Computed values

| Compound | Case | Method | Remark | Result |
|---|---|---|---|---|
| amorphous Al2O3 surface bearing 7.2 OH groups per nm² | reaction [C2H3O2]* + HfCl4 → Cl* + [C2H3O2]HfCl3* at a full inhibitor layer of acetic acid (bound by AcOH + OH* → C2H3O2* + H2O; 5.4 per nm²), 1.11 nm² periodic slab, gas held at 10 Pa | transition-state theory on ωB97M-V//r²SCAN+rVV10 | not checked against measurements; one patch of a glass that a learned potential made; the product can fall back, so it assumes a further step that takes 1 s; the reference layer relaxed to a lower form; the slab has a lower form; with estimated vibrations | log10 of the net rate per site in s⁻¹ at 150 °C, ignoring competing reactions -24.6; log10 of the net rate per site in s⁻¹ at 250 °C, ignoring competing reactions -19.9; log10 of the net rate per site in s⁻¹ at 350 °C, ignoring competing reactions -16.8 |
| amorphous Si3N4, surface groups: 4.3 NH2/nm² + 4.3 NH/nm² | reaction N-H* + Hf(NMe2)4 → N-Hf(NMe2)3* + HNMe2 (Hf(NMe2)4 = tetrakis(dimethylamido)hafnium) at a full inhibitor layer of methanesulfonic acid (bound by MeSO3H + NH2* → CH3SO3* + NH3; 3.4 per nm²), 1.16 nm² periodic slab, gas held at 10 Pa | transition-state theory on optB88-vdW//r²SCAN+rVV10 | not checked against measurements; its edge-sharing tetrahedra may be unusually reactive; one patch of a glass that a learned potential made; the slab has a lower form; with estimated vibrations | log10 of the net rate per site in s⁻¹ at 150 °C, ignoring competing reactions -22.9; log10 of the net rate per site in s⁻¹ at 250 °C, ignoring competing reactions -19.7; log10 of the net rate per site in s⁻¹ at 350 °C, ignoring competing reactions -17.6 |
| bare W(110) slab | reaction Ti(NMe2)4 → C8H23N4Ti* + H* (by C-H scission; Ti(NMe2)4 = tetrakis(dimethylamido)titanium), 1.13 nm² periodic slab, gas held at 10 Pa | transition-state theory on optB88-vdW//r²SCAN+rVV10 | r2SCAN+rVV10 missed its lab check on sticking probabilities | log10 of the net rate per site in s⁻¹ at 150 °C, ignoring competing reactions 4.2; log10 of the net rate per site in s⁻¹ at 250 °C, ignoring competing reactions 4.2; log10 of the net rate per site in s⁻¹ at 350 °C, ignoring competing reactions 4.1; log10 of the net rate per site in s⁻¹ at 450 °C, ignoring competing reactions 4.1 |
| bare Mo(110) slab | reaction MoCp2H2 → MoH(C5H5)2* + H* (MoCp2H2 = bis(cyclopentadienyl)dihydridomolybdenum) at a full inhibitor layer of (dimethylamino)trimethylsilane (bound by SiMe3(NMe2) → SiC5H14N* + ½ H2; 2.0 per nm²), 1.54 nm² periodic slab, gas held at 10 Pa | transition-state theory on rev-vdW-DF2//r²SCAN+rVV10 | not checked against measurements; from a constrained structure, not a true saddle; the inhibitors move aside, over an unknown barrier; the top may be a constrained point on the way into the layer; with estimated vibrations | log10 of the net rate per site in s⁻¹ at 150 °C, ignoring competing reactions -7.2; log10 of the net rate per site in s⁻¹ at 250 °C, ignoring competing reactions -6.1; log10 of the net rate per site in s⁻¹ at 350 °C, ignoring competing reactions -5.2 |
| bare Ru(0001) slab | reaction [C2H3O2]* + HfI4 → I* + [C2H3O2]HfI3* at a full inhibitor layer of acetic acid (bound by AcOH → C2H3O2* + ½ H2; 7.6 per nm²), 1.57 nm² periodic slab, gas held at 10 Pa | transition-state theory on rev-vdW-DF2//r²SCAN+rVV10 | not checked against measurements; a chelated product may be lower; a product has no bond to the surface, and might desorb; with estimated vibrations | log10 of the net rate per site in s⁻¹ at 150 °C, ignoring competing reactions -20.4; log10 of the net rate per site in s⁻¹ at 250 °C, ignoring competing reactions -16.7; log10 of the net rate per site in s⁻¹ at 350 °C, ignoring competing reactions -14.2 |
| amorphous SiO2 with 4.1 OH per nm² | reaction aniline → NHPh* + H* (by N-H scission, opening one of the surface's Si-O bonds), 1.45 nm² cell, gas at 10 Pa | transition-state theory on ωB97M-V//r²SCAN+rVV10 | r2SCAN+rVV10 missed its lab check on sticking probabilities; one patch of a glass that a learned potential made; the product can fall back, so it assumes a further step that takes 1 s; the slab has a lower form; with estimated vibrations | log10 of the net rate per site in s⁻¹ at 150 °C, ignoring competing reactions -9.9; log10 of the net rate per site in s⁻¹ at 250 °C, ignoring competing reactions -10.0; log10 of the net rate per site in s⁻¹ at 350 °C, ignoring competing reactions -10.8; log10 of the net rate per site in s⁻¹ at 450 °C, ignoring competing reactions -11.3 |
| amorphous Ta2O5 surface bearing 4.7 OH groups per nm² | reaction AcOH* → AcOH at a full inhibitor layer of acetic acid (bound by AcOH + OH* → C2H3O2* + H2O; 3.9 per nm²), slab cell with a surface area of 1.27 nm² | transition-state theory on HSE06-D3(BJ)//r²SCAN+rVV10 | r2SCAN+rVV10 missed its lab check on layers' densities and losses; an unconfirmed saddle; one patch of a glass that a learned potential made; the loss may only thin the layer; the saddle may be that of another motion; the slab has a lower form; with estimated vibrations | log10 of the net rate per site in s⁻¹ at 150 °C, ignoring competing reactions 1.8; log10 of the net rate per site in s⁻¹ at 250 °C, ignoring competing reactions 4.0; log10 of the net rate per site in s⁻¹ at 350 °C, ignoring competing reactions 5.5; log10 of the net rate per site in s⁻¹ at 450 °C, ignoring competing reactions 6.6 |
| amorphous HfO2 surface bearing 6.7 OH groups per nm² | reaction C5H7O2* + H2 → Hacac + H* at a full inhibitor layer of acetylacetone (enol) (bound by Hacac + OH* → C5H7O2* + H2O; 3.3 per nm²), 1.19 nm² periodic slab, gas held at 10 Pa | transition-state theory on optB88-vdW//r²SCAN+rVV10 | r2SCAN+rVV10 missed its lab check on layers' densities and losses; a lower path may exist; no saddle was found; one patch of a glass that a learned potential made; the loss may only thin the layer | log10 of the net rate per site in s⁻¹ at 150 °C, ignoring competing reactions -21.6; log10 of the net rate per site in s⁻¹ at 250 °C, ignoring competing reactions -15.7; log10 of the net rate per site in s⁻¹ at 350 °C, ignoring competing reactions -11.8; log10 of the net rate per site in s⁻¹ at 450 °C, ignoring competing reactions -9.0 |